When Sn2S3Se [P-6m2] is calculated with PBE+D3(BJ), the crystal density is 5.126 g cm⁻³, the average nearest-neighbor distance is 2.675 angstrom, the lattice parameter a is 3.655 angstrom, the c-axis length is 23.10 angstrom and the average nearest-neighbor distance at the 6-coordinate Sn site is 2.677 angstrom. When ordered Zr0.25Ti0.75O2 [Cmmm, No. 65] (applied [100]–[010] shear of +1.5%) is calculated with SevenNet-l3i5 (machine-learned potential), the strain energy per atom is 0.313 meV/atom and the shearing stress is 0.593 GPa. When BaSr2Ti3O9 [P4/mmm] (+1.6% biaxial strain in the (001) plane) is calculated with r2SCAN meta-GGA, the strain energy per atom is 6.599 meV/atom and the mean in-plane stress (negative in compression) is 5.555 GPa. When Hf2PbCaO6 [P4/mmm, No. 123] is calculated with MACE-MPA-0 (machine-learned potential), the elastic stiffness constant C44 is 62.56 GPa, the Poisson's ratio (Hill) is 0.289, the polycrystalline longitudinal sound velocity is 5.830 km s⁻¹, the S-wave velocity of the polycrystalline material is 3.177 km s⁻¹ and the θD from elastic constants is 437.1 K. We ran DFT (PBE) on ordered Sc0.5In0.5N [R-3m, No. 166] (remark: doubtful: it includes the strain energy of another functional's geometry) and found that its heat of formation is -0.8 eV per atom. In experiments on Y2Si2O7 (γ, P21/c), the bulk modulus is 112 GPa (ceramic). When y-yttrium pyrosilicate is calculated with DFT (PBE), the compression modulus is 105 GPa. When cuprous aluminate [P3m1, No. 156] is calculated with MACE-MPA-0 (machine-learned potential), the elastic stiffness constant C44 is 24.69 GPa. We ran DFT (PBEsol) on Al6V3Hf3C10 [P-3m1, No. 164] and found that its V/N is 11 A^3/atom. We ran HSE06 hybrid DFT on NaKO [F-43m, No. 216] and found that its theoretical energy gap is 3.0 eV. When SnGeO2 [P4mm] is calculated with rev-vdW-DF2, the mh* (harmonic average over directions) is 1.060 m_0. When ordered AlP0.4As0.6 [Cm, No. 8] is calculated with PET-OMat-S (machine-learned potential) (remark: without LO-TO splitting), the highest optical phonon frequency at Γ is 417 cm⁻¹. When ordered ZnS0.5Se0.5 [R-3m, No. 166] is calculated with WC, the V/N is 17 A^3/atom.